Simulation summary

Formula	Case	Functional	Remark	Change in adsorbate binding energy from the clean surface (positive = weakened, negative = strengthened) [eV]
RuOF4 on Ru(0001) with 15.7 preadsorbed Zn atoms per nm²	cell cross-section 1.02 nm^2	RPBE//rev-vdW-DF2	the same calculation in rev-vdW-DF2 missed its lab check on clean surfaces; an adsorbed state may be short-lived; it binds differently on the clean surface	1.34